Computed values

When Sn4GeSe10 (P-3m1, no. 164) ([1-100] axis strained uniaxially by +2.4%) is calculated with PBE+D3(BJ), the ΔE vs. the undeformed cell is 3.726 meV/atom and the uniaxial stress (tension positive) is 2.024 GPa. We ran PBE+D3(BJ) on InGaSe2 (R3m, no. 160) and found that its lattice parameter a is 3.897 Å, its cell length c is 24.46 Å, its mass density is 5.304 g cm⁻³ and its average distance from each atom to its closest neighbor is 2.572 Å.